DFT results

We ran HSE06 hybrid DFT on a neutral missing Se atom (v_Se) (next to 3 Sn) in a sheet of TaSn2Se6 (27-atom supercell) and found that its density of states within about 0.4 eV of the Fermi level is 0.151 states/eV per atom.
We ran r2SCAN meta-GGA on a Ge-for-In substitution (Ge_In) (next to 3 Ag, 12 Cu and 1 In) in AgCu8In3 (space group P3m1) (1-in-9 replacement) and found that its density of states within about 0.4 eV of the Fermi level is 0.295 states/eV per atom.
When a Mn-for-Cu substitution (Mn_Cu) in NpCu2Ge2 (space group I4/mmm) (1-in-10 replacement) is calculated with r2SCAN meta-GGA (remark: doubtful: the cells may be in different spin or electronic states, so their differences needn't come from the stated change), the density of states within about 0.4 eV of the Fermi level is 0.374 states/eV per atom and the spin polarisation near the Fermi level is 14.97 %.
When a neutral Mg antisite on the Y site (Mg_Y) in Mg3Y3AgCuZn (space group P-6) (27-atom supercell) is calculated with DFT (PBEsol), the density of states within about 0.4 eV of the Fermi level is 0.780 states/eV per atom.
When a neutral Pt antisite on the Au site (Pt_Au) in Sr3Pt7Au2 (space group C2/m) (36-atom supercell) is calculated with HISS, the density of states within about 0.4 eV of the Fermi level is 0.403 states/eV per atom.
When a Ti-for-Sc substitution (Ti_Sc) (12-fold site) in Sc6RhAs2 (space group P31m) (1-in-18 replacement) is calculated with r2SCAN meta-GGA, the density of states within about 0.4 eV of the Fermi level is 1.021 states/eV per atom.
When CaNiCN (space group P4/nmm) is calculated with HSE06 hybrid DFT, the density of states within about 0.4 eV of the Fermi level is 0.212 states/eV per atom.
We ran DFT-LDA on Mn2Al (space group I4/mmm) and found that its density of states within about 0.4 eV of the Fermi level is 0.861 states/eV per atom.